Within r²SCAN+rVV10, LaPd3(111) (Pm-3m)/Zr(0001) (P6_3/mmc) is found to have a work of separation of 3.20 J/m², a d_min (film–substrate) of 2.65 Å and a ΔΦ (LaPd3 relative to Zr) of -0.752 eV.

Within r²SCAN+rVV10, Fm-3m Pd(111) on Cc Cu2SiS3(010), fit 2 is found to have a d_min (film–substrate) of 2.25 Å and an interface dipole Δ of 0.290 eV.